DFT results

With PBEsol, we obtain for Cl diffusion along the coherent interface of Rh(111) with Ru(0001) (1:1 coincidence cell, rotation angle 0°, Ru strained by -0.6% and -0.6%) (remark: the same calculation in r2SCAN missed its lab check; an idealized interface) an E_m of the substitutional Cl–Rh vacancy pair along [-101] of 2.35 eV, an E_m of the substitutional Cl–Rh vacancy pair along [1-21] of 2.35 eV, an E_m of the Cl interstitial/interstitialcy along [-101] of 1.41 eV and an E_m of the Cl interstitial/interstitialcy along [1-21] of 1.41 eV.